DFT results

## Cu2CsBr3 [#63]
r2SCAN+rVV10 results
formation energy per atom: -0.93 eV/atom

## SrCrO4 [I41/a]
r2SCAN+U results
formation energy per atom: -2.47 eV/atom
measured: SrCrO4 (monoclinic, P21/c): formation enthalpy -1435 kJ/mol, or -2.479 eV/atom

## Ti4SiC2 [#194]
r²SCAN results
formation energy per atom: -0.80 eV/atom

## Hg2VO4 [P21/c]
r2SCAN+U results
formation energy per atom: -1.42 eV/atom